r²SCAN gives Ni3Sn2Bi2 [C2/m] (-1% biaxial strain in the (010) plane) (remark: doubtful: the k-mesh, or the interpolation on it, may be too coarse) an average DOS within approximately ±0.2 eV of the Fermi level of 0.414 states/eV per atom. PET-OMat-S (machine-learned potential) predicts that L12 MnNi3 [Pm-3m] has a lowest q = 0 optical phonon frequency ν_opt (minus sign if imaginary) of 211.1 cm-1. GFN1-xTB (tight binding) predicts that Bi3SbSeTe5 [Pm] (-2.4% uniaxial strain along [100], other dimensions held) has an E_strained − E_unstrained of 4.752 meV atom⁻¹ and a uniaxial tensile stress (negative in compression) of -2.250 GPa. PBE+D3(BJ) gives trigonal W3TaS7Se [P3m1] (-1.5% (0001) biaxial strain) an average DOS within approximately ±0.4 eV of the Fermi level of 0.178 states/eV per atom, an E_strained − E_unstrained of 7.767 meV atom⁻¹ and a mean in-plane stress (negative in compression) of -4.505 GPa. r2SCANh predicts that β-cristobalite-like CO2 has a calculated direct band gap of 9.929 eV. LDA predicts that tetragonal SnPt2YP [P4/nmm] (remark: doubtful: it includes the strain energy of another functional's geometry) has a formation energy of -0.89 eV per atom. LDA predicts that monoclinic Ga4Hg11P4Cl16 [C2/m] (+1% uniaxial deformation along [001]) has a largest Ga–ligand distance in the first coordination shell of 2.187 Å and an average transverse strain of -0.435 %. LDA gives trigonal ScLuO3 [P3m1] a lowest q = 0 optical phonon frequency ν_opt (minus sign if imaginary) of 156.4 cm-1. r2SCAN+D3(BJ)-ATM predicts that H2CdO2 [P-3m1] has a static relative permittivity of 7.5. LDA predicts that WS3 [P6/mmm] has an average DOS within approximately ±0.4 eV of the Fermi level of 0.555 states/eV per atom. GGA-PBE gives cubic TlO4Cl [F-43m] (remark: doubtful) a hole eff. mass (directional harmonic avg.) of 3.475 mₑ. Experiment gives unstrained In2CdSe4 (P-42m) a density of 5.54 g/cm³ (direct experimental density, not x-ray). GGA-PBEsol predicts that tetragonal In2CdSe4 [I-42m] (+1.2% (001) biaxial strain) has a unit-cell edge length a of 5.841 Å, a lattice parameter c of 11.61 Å, a density ρ of 5.518 g/cm^3, a mean nearest-neighbour (NN) spacing of 2.620 Å, a shortest bond length from In to its first coordination sphere of 2.615 Å and a largest In–ligand distance in the first coordination shell of 2.615 Å.